## silicon, Pt_Si-Te_Si, most favourable atomic arrangement for each defect charge
DD-r2SCAN results
minimum principal component of the elastic dipole tensor, charge state +2, Fermi level at the valence band maximum (positive for expansion): 1.5 eV
elastic dipole tensor, middle principal component, q = +2, EF at VBM, positive if the defect expands the lattice: 1.5 eV
highest principal component of the elastic dipole tensor, P_max (charge state +2, Fermi level at the valence band maximum, positive for expansion of the host): 18.3 eV

## H diffusion along the coincidence interface of Ru(0001) with Ta-terminated WC-type TaN(0001), matched at 16:13 surface cells, rotated by 13.9°, TaN strained by 2.2% and 2.2%
RPBE results
remark: the same calculation in r2SCAN missed its lab check; an idealized interface
energy of substitutional H relative to the lowest-energy H configuration there: 1.35 eV
E(H_i) − E(most stable H state there): 0.00 eV

## α-cristobalite SiO2(101) slab with single (Q3) silanols at a coverage of 4.9 nm⁻², surface O atom (bonded to H and Si, and to W of the adsorbate; donating an H bond to O; 0.2 Å below the adsorbate-free surface's top heavy atom) beside intact adsorbed WO2Cl2, adsorbed at a surface density of 0.61 × 10¹⁴ per cm²
PBEsol ΔSCF on r2SCAN+rVV10 geometries results
remark: its lab check passed, but had no case like this
BE(O 1s) relative to E_vac of the surface prior to adsorption (single-line experimental calibration): 538.86 eV
O 1s CLS relative to the substrate component: 0.92 eV

## fluorinated (-111) surface of monoclinic HfO2 with 18.3 F atoms per nm², O atom (bonded to C and Si, and to Hf of the surface) of intact adsorbed SiMe3(OMe), adsorbed at a surface density of 0.76 × 10¹⁴ per cm²
r2SCAN on r2SCAN+rVV10 geometries results
remark: the surface is metastable, as it has a lower form; a bond of the surface opens
atoms-in-molecules (AIM) charge on O in the ground state: -1.32 e
net Bader charge of the core-ionized oxygen atom, core-hole charge included: -0.78 e
Bader electron gain ΔN of the adsorbate in response to core ionization (overestimates the transferred charge): 0.17

## amorphous Ga-Zn oxide (Ga:Zn = 1:5), O atom (bonded to 1 Ga and 3 Zn; 3.14 Å from the defect) at an O vacancy holding one H (charge +1; as H on metal; the missing O was bonded to 4 Zn; nearest metals Zn at 1.8 Å, Zn at 1.9 Å, Zn at 2.6 Å, Zn at 2.7 Å and Zn at 3.1 Å)
r²SCAN results
remark: not checked against measurements; a learned potential made the glass; without the cell's charged background, about 0.2 eV higher per unit of positive charge; with the core hole its sign may differ
O 1s XPS binding energy shift (initial-state approximation) referenced to the mean of all O sites in the defect-free film: 0.81 eV
O 1s binding energy shift in the initial-state approximation, relative to the same atom without the defect: -0.01 eV

## amorphous indium gallium zinc oxide with an atomic ratio of In:Ga:Zn = 10:1:1, hydroxyl's O at interstitial H (charge +1)
HSE06 on r2SCAN geometries results
remark: such values missed their lab check; a learned potential made the glass; some sites aren't minima in HSE06; some sites include a lasting rearrangement of the glass
average absolute ¹⁷O quadrupole coupling constant C_Q for 28 sites: 5.51 MHz
¹⁷O NMR quadrupolar coupling magnitude abs(C_Q), lowest of 28 sites: 3.38 MHz
largest absolute ¹⁷O quadrupole coupling constant C_Q among 28 sites: 7.50 MHz
1σ dispersion in the magnitude of C_Q (e²qQ/h) for ¹⁷O over 28 sites: 1.08 MHz
average of abs(C_Q) for oxygen-17 over the 6 sites where it is bound to 2 In: 6.37 MHz
mean magnitude of the ¹⁷O quadrupolar coupling constant C_Q over the 7 sites coordinated by 2 In and 1 Zn: 5.42 MHz

## β-silicon nitride, H_N, H_N on the 2c site (3-fold axis), q = -2, relaxed to H_i beside V_N, phonon–carrier scattering neglected, 1e20 cm^-3, directional average
PBEsol (partly with r2SCAN force constants) + T-matrix and Boltzmann transport results
remark: the same calculation in r2SCAN missed its lab check on dopants that give free carriers; this method makes the pure crystal's conductivity far too high; rough, as an atom is too loosely held to be harmonic
κ_lat at 300 K with the defects modeled as pure mass disorder: 153 W/(m·K)

## interstitial O near the interface of SiO2 on Si(001) under 1.5% biaxial compression, 0.1 Å into the Si from interface 1, bonded to 2 Si at charge 0, bonded to 2 Si at charge -2
HSE results
remark: one site in one model; its rebonding leaves an atom further out short of a bond
total spin moment in charge state -1: 1 μB
length of the shortest bond formed by the O atom, with Si, charge state -1: 1.610 Å
IAO partial charge on O (charge state -1): -0.92 e
maximum on-site spin moment from Hirshfeld partitioning, on Si, charge state -1: 0.49 μB